Computed values

- V5Al4 (space group I4/mmm): PET-OMat-S (machine-learned potential) energy of formation -0.17 eV per atom
- Sc4SbTe3 (space group I4/mmm, no. 139), (100) surface, t_film = 8.7 Å: r2SCAN+SOC work function 3.24 eV
- Cd4Hg3S5Se2 (space group Cm), P substituting for S (site 4 of 5), 1 in 15: r2SCAN+D3(BJ) (remark: doubtful: it includes the strain energy of another functional's geometry) substitution energy 1.75 eV
- Nb2TiZnO8 (space group P2, no. 3), neutral Va_Nb (4-fold site), 24 atoms per supercell: r2SCAN+rVV10 calculated widest gap near the Fermi level 1.430 eV, calculated gap between filled and empty levels 0.000 eV